Calculated properties

Task: estimate the GGA-PBE result for Al4P3As [P-4m2, #115] ((001)-plane biaxial strain: +1.5%).
Answer: static εr 10.9

Task: estimate the GGA-PBEsol result for MgCd2ZnS4 [Pm] (+2.4% biaxial strain in the (001) plane, other dimensions held).
Answer: static εr 9.3

Q: What does GGA-PBEsol give for Cu2InGaO4 [P-3m1] (remark: doubtful)?
A: The static εr is 10.1.

Q: What does PBE+D3(BJ) give for MgZnI4 [P2/m]?
A: The static εr is 11.8.

Q: What does PBE+D3(BJ) give for MoSSe [P6_3mc, #186] ((0001)-plane biaxial strain: +1.5%)?
A: The static εr is 14.2.

Task: estimate the PBE+D3(BJ) result for O1-NiO2 [P-3m1, #164] ((0001)-plane biaxial strain: +0.5%) (remark: doubtful).
Answer: static εr 16.0

Task: estimate the GGA-PBE result for vacancy-ordered double perovskite Cs2PbCl6 [Fm-3m] (at 3 GPa) (remark: doubtful).
Answer: static εr 6.0

Task: estimate the GGA-PBEsol result for CaMgFeH6 [F-43m].
Answer: static εr 15.3

Q: What does r²SCAN give for InScN2 [R-3m, #166] (+3% strain along [0001], no Poisson relaxation)?
A: The static εr is 48.3.

When GaN (F-43m) is measured, the static permittivity is 9.3 (zincblende).
Task: estimate the GGA-PBEsol result for cubic GaN.
Answer: static εr 10.5

Experiment gives unstrained CdS (hexagonal, P63mc) a static permittivity of 8.9 (single crystal).
Task: estimate the GGA-PBE result for wurtzite CdS [P6_3mc, #186] ((0001)-plane biaxial strain: -0.8%) (remark: doubtful).
Answer: static εr 9.9

Task: estimate the GGA-PBEsol result for ZnBaF4 [Cmc2_1, #36] (+1% [100] uniaxial strain).
Answer: static εr 13.8